Calculated properties

D022-TiGa3 [I4/mmm], +1.6% biaxial strain in the (100) plane
functional: PBEsol
remark: doubtful
average in-plane stress (tensile positive): 3.030 GPa

NiCu3 [R-3m], +1% biaxial strain in the (0001) plane
functional: PBE
remark: doubtful
average in-plane stress (tensile positive): 2.971 GPa

KZnP [P63/mmc], +2% biaxial strain in the (0001) plane, other dimensions held
functional: PBE
average in-plane stress (tensile positive): 2.595 GPa

ErNi2Si2 [I4/mmm], +3% biaxial strain in the (100) plane, other dimensions held
functional: PBEsol
average in-plane stress (tensile positive): 8.474 GPa

Ni3Cu3Sn2 [Pmm2], -1% biaxial strain in the (001) plane
functional: PBE
remark: doubtful
average in-plane stress (tensile positive): -1.848 GPa

ZrCuHg2 [F-43m], +1% biaxial strain in the (001) plane
functional: PBEsol
remark: doubtful
average in-plane stress (tensile positive): 0.652 GPa

GeSi3 [R3m], +2.4% biaxial strain in the (0001) plane, other dimensions held
functional: PBEsol
average in-plane stress (tensile positive): 4.793 GPa

Au2In6Sn [P-3m1], -2.4% biaxial strain in the (0001) plane
functional: r2SCAN
average in-plane stress (tensile positive): -2.555 GPa

CdZnO2 [Cm], -3% biaxial strain in the (001) plane
functional: r2SCAN
average in-plane stress (tensile positive): -3.884 GPa

Ti3MoN2 [Imm2], -3% biaxial strain in the (100) plane
functional: r2SCAN
average in-plane stress (tensile positive): -6.719 GPa

Ba2ZrTiO6 [P4/mmm], -3% biaxial strain in the (001) plane
functional: PBEsol
average in-plane stress (tensile positive): -12.54 GPa

Sn2Si3Ge5 [I-4m2], -2.4% biaxial strain in the (001) plane
functional: vdW-DF
average in-plane stress (tensile positive): -2.682 GPa

MgYAuPb [F-43m], -1% biaxial strain in the (001) plane
functional: AM05
average in-plane stress (tensile positive): -0.712 GPa

Hg2Sb2Te5 [P-3m1], +2% biaxial strain in the (0001) plane, other dimensions held
functional: PBE+D3(BJ)
average in-plane stress (tensile positive): 2.061 GPa

Ba2TiSnO6 [P4mm], +2% biaxial strain in the (001) plane
functional: PBE
average in-plane stress (tensile positive): 5.035 GPa

SnSi5 [C2/m], +3% biaxial strain in the (100) plane
functional: LDA
average in-plane stress (tensile positive): 5.040 GPa

GaSb, +1.6% biaxial strain in the (110) plane
functional: revPBE
remark: doubtful
average in-plane stress (tensile positive): 1.448 GPa

Mo4Se3Te5 [Pm], -3% biaxial strain in the (001) plane, other dimensions held
functional: rev-vdW-DF2
average in-plane stress (tensile positive): -6.054 GPa

Sb2WO6 [Aea2], -3% biaxial strain in the (001) plane, other dimensions held
functional: LDA
average in-plane stress (tensile positive): -8.774 GPa

corundum-type In2O3, +2% biaxial strain in the (0001) plane
functional: PBEsol
average in-plane stress (tensile positive): 6.034 GPa

Au2Cu [P-3m1], +1.5% biaxial strain in the (0001) plane
functional: PBE
remark: doubtful
average in-plane stress (tensile positive): 2.484 GPa

Nb2O5 [Pmmn], +2.4% biaxial strain in the (001) plane
functional: PBE
average in-plane stress (tensile positive): 9.202 GPa

NaCuO [I4/mmm], -3.6% biaxial strain in the (001) plane, other dimensions held
functional: PBE
remark: doubtful
average in-plane stress (tensile positive): -5.573 GPa

zinc-blende ZnS, +2% biaxial strain in the (111) plane, other dimensions held
functional: PBEsol
remark: doubtful
average in-plane stress (tensile positive): 3.296 GPa